First-principles data

HfZrSe2Te2, sheet by DFT (PBE) (remark: doubtful) → workfunction 4.78 eV
Ti₃SnSe₈, freestanding sheet, +1% biaxial strain in its plane by SCAN → workfunction 5.58 eV
Ge₂MoCrSe₆, freestanding sheet by DFT (PBEsol) (remark: not the ground state) → workfunction 5.08 eV
TiSnSe₄, freestanding sheet by r2SCAN meta-GGA → workfunction 5.92 eV
ZrSeTe, freestanding sheet, -1.6% uniaxial strain in its plane, at right angles to a shortest lattice vector by DFT (PBE) (remark: doubtful) → workfunction 4.93 eV
MnSiS₃, freestanding sheet by rev-vdW-DF2 (remark: doubtful) → workfunction 4.78 eV
TaSnSe₄, freestanding sheet, +3% uniaxial strain along a shortest lattice vector by r2SCAN meta-GGA → workfunction 5.36 eV
VSnS₄, freestanding sheet, +2% biaxial strain in its plane by WC → workfunction 6.04 eV
HfTaS2Te2, sheet by DFT (PBE) → workfunction 4.69 eV
MnPTe₃, freestanding sheet by DFT-LDA → workfunction 4.57 eV
NbTe₂, freestanding sheet by DFT (PBE) → workfunction 4.94 eV
BiGaSe₂Te, freestanding sheet, on the lattice of BiSbSe2Te by revPBE → workfunction 5.44 eV
MoTe₂, freestanding sheet, +1.6% biaxial strain in its plane by DFT (PBE) → workfunction 4.53 eV
AlVS4, sheet by DFT (PBE) → workfunction 5.95 eV
NiFePBr, freestanding sheet, -0.8% uniaxial strain in its plane, at right angles to a shortest lattice vector by r2SCAN meta-GGA (remark: doubtful) → workfunction 4.89 eV
WTe₂, freestanding sheet, +4% uniaxial strain in its plane, at right angles to a shortest lattice vector by DFT (PBEsol) → workfunction 4.45 eV
HfZrSb₂ICl, freestanding sheet by DFT (PBEsol) → workfunction 4.62 eV
TiSnSe₂Te₂, freestanding sheet, on the lattice of HfSnSe2Te2 by DFT (PBEsol) (remark: doubtful) → workfunction 5.16 eV
GeSc₂SeTe₃, freestanding sheet by HSE06 hybrid DFT (remark: doubtful) → workfunction 5.04 eV
NbSSe, freestanding sheet by DFT (PBEsol) (remark: doubtful) → workfunction 5.85 eV
TiSnS₄, freestanding sheet by DFT (PBEsol) (remark: doubtful) → workfunction 6.40 eV
TiMoS₂Se₂, freestanding sheet by r2SCAN meta-GGA (remark: doubtful) → workfunction 5.55 eV
PdNb₂S₃Se₃, freestanding sheet by WC (remark: doubtful) → workfunction 5.48 eV
ReSSe, freestanding sheet by revPBE (remark: doubtful) → workfunction 4.04 eV
VSSe, sheet by DFT (PBE) (remark: doubtful) → workfunction 5.45 eV
HfSnSSe3, sheet, +1.5% biaxial strain in its plane by DFT (PBEsol) → workfunction 5.96 eV
HfSnS₂Se₂, freestanding sheet, +6% biaxial strain in its plane by DFT (PBEsol) (remark: doubtful) → workfunction 6.30 eV
AlVSe₄, freestanding sheet by DFT (PBEsol) → workfunction 5.50 eV
GeBiSbS₄, freestanding sheet, +4% uniaxial strain in its plane, at right angles to a shortest lattice vector by DFT-LDA (remark: doubtful) → workfunction 6.35 eV
HfTiSe2Te2, sheet by r²SCAN+rVV10 (remark: doubtful) → workfunction 4.99 eV
CoBr₂, freestanding sheet by DFT-LDA (remark: doubtful) → workfunction 4.90 eV
HfNbMoS₆, freestanding sheet by r2SCAN meta-GGA → workfunction 5.58 eV